Simulation summary

## rhombohedral Au3Rb3Sb2 [R-3m]
DFT-r2SCAN results
mass density: 6.73 g/cc
cohesive energy (E_coh): 2.75 eV/atom

## hexagonal Sr5As3 [P63/mcm]
r2SCAN+rVV10 results
mass density: 4.39 g/cc
E_compound − E_competing phases: -22 meV/atom
cohesive energy (E_coh): 3.66 eV/atom
DOS(EF): 0.04 per eV per atom

## orthorhombic Na2SiO3 [Cmc21]
DFT-r2SCAN results
mass density: 2.65 g/cc
cohesive energy (E_coh): 5.11 eV/atom
measured: density 2.61 g/cm³ (298 K)

## Li2CaS2 [P-3m1]
r2SCAN+rVV10 results
mass density: 2.14 g/cc
E_compound − E_competing phases: 5 meV/atom
cohesive energy (E_coh): 4.22 eV/atom

## orthorhombic Nb2CaSrO6 [Pmn21]
DFT-r2SCAN results
mass density: 5.37 g/cc
E_compound − E_competing phases: 57 meV/atom
cohesive energy (E_coh): 6.44 eV/atom
DOS(EF): 0.31 per eV per atom

## NaCl-type ZrAs
DFT-r2SCAN results
mass density: 6.79 g/cc
E_compound − E_competing phases: 67 meV/atom
DOS(EF): 0.51 per eV per atom

## monoclinic BaH5SB [Cm]
r2SCAN+rVV10 results
mass density: 2.87 g/cc
cohesive energy (E_coh): 3.56 eV/atom

## cubic CaK2GeCl6 [Fm-3m]
r2SCAN+rVV10 results
mass density: 2.30 g/cc
E_compound − E_competing phases: 95 meV/atom
cohesive energy (E_coh): 3.59 eV/atom

## hexagonal AlThSi [P-6m2]
DFT-PBEsol results
mass density: 7.50 g/cc
DOS(EF): 1.02 per eV per atom

## orthorhombic Sn2PbSe3 [Cmc21]
r2SCAN+rVV10 results
mass density: 6.83 g/cc
E_compound − E_competing phases: 18 meV/atom
cohesive energy (E_coh): 3.55 eV/atom

## orthorhombic In4IrBa [Pmma]
DFT-r2SCAN results
mass density: 8.51 g/cc
E_compound − E_competing phases: 2 meV/atom
cohesive energy (E_coh): 3.61 eV/atom
DOS(EF): 0.29 per eV per atom

## rhombohedral BeAl3ZrO12B3 [R32]
DFT-r2SCAN results
mass density: 3.78 g/cc
E_compound − E_competing phases: 123 meV/atom
cohesive energy (E_coh): 6.58 eV/atom